DFT results

We ran r²SCAN+rVV10 on rhombohedral BaPbI [R-3m] (uniaxially strained by +3% along [11-20], zero transverse strain) and found that its energy relative to the unstrained cell is 4.246 meV/atom and its uniaxial stress, positive in tension is 1.015 GPa.

When orthorhombic Ta₃WCo₂ [Fmm2] (+1.5% biaxial strain parallel to (001)) is calculated with EAM (force field), the energy relative to the unstrained cell is 6.335 meV/atom and the mean in-plane stress, positive in tension is 4.343 GPa.

When cubic Pb₂AlTaO₆ [Fm-3m] (-1% biaxial strain parallel to (001)) is calculated with r2SCAN meta-GGA, the energy relative to the unstrained cell is 2.604 meV/atom and the mean in-plane stress, positive in tension is -3.263 GPa.

When trigonal SrCuO₆I [P312] (uniaxially strained by +1.5% along [1-100], zero transverse strain) is calculated with DFT (PBEsol) (remark: doubtful: two programs disagree under PBEsol), the energy relative to the unstrained cell is 1.764 meV/atom and the uniaxial stress, positive in tension is 2.745 GPa.

When WPdPt [Cmcm] (+3.6% biaxial strain in the (100) plane, other dimensions held) is calculated with PET-MAD-S 1.6 (machine-learned potential), the energy relative to the unstrained cell is 67.50 meV/atom and the mean in-plane stress, positive in tension is 18.31 GPa.

When rhombohedral BiAlO₃ [R3c] (+0.8% biaxial strain parallel to (11-20)) is calculated with TM, the energy relative to the unstrained cell is 1.037 meV/atom and the mean in-plane stress, positive in tension is 2.309 GPa.

When tetragonal ordered AgCl₀.₇₅Br₀.₂₅ [I-42m] (under uniaxial strain of +0.75% in the [001] direction) is calculated with r2SCAN meta-GGA, the energy relative to the unstrained cell is 0.008 meV/atom and the uniaxial stress, positive in tension is 0.012 GPa.

We ran LAK on trigonal Th₂N₂Se [P-3m1] (under uniaxial strain of -1% in the [1-100] direction) and found that its energy relative to the unstrained cell is 0.952 meV/atom and its uniaxial stress, positive in tension is -1.401 GPa.

When HfZrPtS6 [P3m1] (+1.5% biaxial strain in the (0001) plane) is calculated with rVV10, the energy relative to the unstrained cell is 5.085 meV/atom and the mean in-plane stress, positive in tension is 2.456 GPa.

We ran r²SCAN+rVV10 on monoclinic TlGaSSe [C2/m] (uniaxially strained by +3% along [100], zero transverse strain) and found that its energy relative to the unstrained cell is 5.854 meV/atom and its uniaxial stress, positive in tension is 2.467 GPa.

When KTlSeS [Ima2] (+2.25% uniaxial strain along [010]) is calculated with MS-PBEl, the energy relative to the unstrained cell is 0.998 meV/atom and the uniaxial stress, positive in tension is 0.504 GPa.

When tetragonal ordered CdS₀.₅Se₀.₅ [P-4m2] (+4.5% equibiaxial strain in (110), other strain components zero) is calculated with Stillinger-Weber (force field), the energy relative to the unstrained cell is 41.30 meV/atom and the mean in-plane stress, positive in tension is 5.176 GPa.

When Zr2Ag3 [P4/nmm] (-2% biaxial strain in the (100) plane) is calculated with PET-MAD-S 1.6 (machine-learned potential), the energy relative to the unstrained cell is 1.564 meV/atom and the mean in-plane stress, positive in tension is -0.739 GPa.

When KHg2InSe4 [I222] (+4.5% shear strain between [100] and [010]) is calculated with PET-OMAD-S (machine-learned potential), the energy relative to the unstrained cell is 2.315 meV/atom and the shear stress is 0.558 GPa.

When tetragonal InGa₂P₃ [I-4m2] (-1.5% biaxial strain parallel to (001)) is calculated with PET-OMat-S (machine-learned potential), the energy relative to the unstrained cell is 3.590 meV/atom and the mean in-plane stress, positive in tension is -1.728 GPa.

When orthorhombic ordered Mg₀.₅Zn₀.₅S₀.₇₅Te₀.₂₅ [Amm2] (under uniaxial strain of -1.2% in the [010] direction) is calculated with DFT (PBEsol), the energy relative to the unstrained cell is 0.674 meV/atom and the uniaxial stress, positive in tension is -0.782 GPa.